- K<sub>4</sub>H<sub>2</sub>ClBr (P2/m): WC mean electron mass 0.48 m_e
- NiMoP2 (P63/mmc): DFT-PBEsol energy of formation -0.68 eV/atom
- LaAuO3 (Ama2): DFT-PBEsol bulk modulus 114 GPa
- Ti<sub>2</sub>GaGe<sub>3</sub> (Amm2), under biaxial strain of +1.6% in the (001) plane: PET-OMAD-S (machine-learned potential) (remark: without LO-TO splitting) top optical phonon 268 cm-1
- Ti<sub>2</sub>AlN MAX phase, under uniaxial strain of -1% in the [1-100] direction: DFT (LDA) density of states within about 0.2 eV of the Fermi level 0.442 states/eV per atom, energy relative to the unstrained cell 1.254 meV/atom, uniaxial stress, positive in tension -3.143 GPa
- Sn<sub>7</sub>S<sub>5</sub>Se<sub>2</sub> (R-3m): r2SCAN+SOC computed band gap 0.16 eV
- PtPdNi<sub>4</sub> (F-43m): MACE-MPA-0 (machine-learned potential) longitudinal speed of sound in a polycrystal 4.987 km/s, transverse speed of sound in a polycrystal 2.421 km/s, elastic Debye temperature 348.0 K
- PbGe<sub>3</sub>Si<sub>8</sub> (P3m1): PET-OMAD-S (machine-learned potential) bulk modulus 73 GPa